{"compound": "BaHf2O5", "space_group": "C2/m, no. 12", "system": "+2.25% uniaxial deformation along [010]", "method": "MACE-MPA-0 (machine-learned potential)", "E_strained − E_unstrained [meV atom⁻¹]": 4.751, "σ (uniaxial, tension positive) [GPa]": 4.431}
{"compound": "cubic perovskite LAO", "system": "-3% uniaxial deformation along [110]", "method": "GGA-PBEsol", "E_strained − E_unstrained [meV atom⁻¹]": 11.70, "σ (uniaxial, tension positive) [GPa]": -11.64}
{"compound": "ordered Ge2.5Si0.5N4", "space_group": "F-43m, no. 216", "system": "+1% isotropic strain within the (111) plane", "method": "PET-MAD-S 1.6 (machine-learned potential)", "E_strained − E_unstrained [meV atom⁻¹]": 3.705, "avg. in-plane stress (+ = tension) [GPa]": 6.113}
{"compound": "AgO", "space_group": "I41/a", "system": "+3% biaxial strain in the (100) plane", "method": "LAK", "E_strained − E_unstrained [meV atom⁻¹]": 5.638, "avg. in-plane stress (+ = tension) [GPa]": 2.365}
{"compound": "In2GaAl3N6", "space_group": "Cm", "system": "+1.5% shear strain between [100] and [010]", "method": "PET-OMat-S (machine-learned potential)", "E_strained − E_unstrained [meV atom⁻¹]": 0.726, "shear stress component [GPa]": 1.248}
{"compound": "half-Heusler AuScSn", "space_group": "F-43m, no. 216", "system": "+1.5% uniaxial deformation along [001]", "method": "GGA-PBE", "E_strained − E_unstrained [meV atom⁻¹]": 1.343, "σ (uniaxial, tension positive) [GPa]": 1.238}
{"compound": "AlInN4Sc2", "space_group": "C2/m, no. 12", "system": "+6.75% shear deformation between [010] and [100]", "method": "GGA-PBE", "E_strained − E_unstrained [meV atom⁻¹]": 12.92, "shear stress component [GPa]": 5.566}
{"compound": "P4TlY3Zn", "space_group": "P-43m, no. 215", "system": "(001)-plane biaxial strain: +1.6%, cell clamped out of plane", "method": "GGA-PBE", "E_strained − E_unstrained [meV atom⁻¹]": 4.249, "avg. in-plane stress (+ = tension) [GPa]": 1.361}
{"compound": "titanium dioxide", "space_group": "Fd-3m, no. 227", "system": "+3% isotropic strain within the (001) plane", "method": "PBE+U", "E_strained − E_unstrained [meV atom⁻¹]": 7.847, "avg. in-plane stress (+ = tension) [GPa]": 1.671}
{"compound": "GaIn2N3", "space_group": "P-3m1, no. 164", "system": "+2.25% isotropic strain within the (10-10) plane", "method": "PW91", "E_strained − E_unstrained [meV atom⁻¹]": 6.870, "avg. in-plane stress (+ = tension) [GPa]": 4.475}
{"compound": "C3Si", "space_group": "Imm2, no. 44", "system": "+1% uniaxial deformation along [100]", "method": "Tersoff (force field)", "remark": "doubtful: it relaxed to a cell whose proportions differ from the given one's by over 8%", "E_strained − E_unstrained [meV atom⁻¹]": 15.99, "σ (uniaxial, tension positive) [GPa]": 50.42}
{"compound": "WZ indium phosphide", "system": "-1% isotropic strain within the (0001) plane", "method": "Vashishta (force field)", "E_strained − E_unstrained [meV atom⁻¹]": 1.911, "avg. in-plane stress (+ = tension) [GPa]": -1.204}
{"compound": "AlLa2O6Sc", "space_group": "I4/m, no. 87", "system": "(001)-plane biaxial strain: +3%, cell clamped out of plane", "method": "r²SCAN", "E_strained − E_unstrained [meV atom⁻¹]": 24.09, "avg. in-plane stress (+ = tension) [GPa]": 10.23}
{"compound": "Pd5In3", "space_group": "Pbam", "system": "+1% biaxial strain in the (010) plane, other dimensions held", "method": "PET-OMat-S (machine-learned potential)", "E_strained − E_unstrained [meV atom⁻¹]": 2.829, "avg. in-plane stress (+ = tension) [GPa]": 2.546}
{"compound": "orthorhombic lanthanum dititanate", "space_group": "Cmc21, no. 36", "system": "+1.2% shear deformation between [010] and [100]", "method": "GGA-PBEsol", "E_strained − E_unstrained [meV atom⁻¹]": 0.413, "shear stress component [GPa]": 0.875}
{"compound": "LaPd3Se4", "space_group": "Pm-3n", "system": "-0.75% biaxial strain in the (110) plane", "method": "PET-MAD-S 1.6 (machine-learned potential)", "E_strained − E_unstrained [meV atom⁻¹]": 0.817, "avg. in-plane stress (+ = tension) [GPa]": -0.797}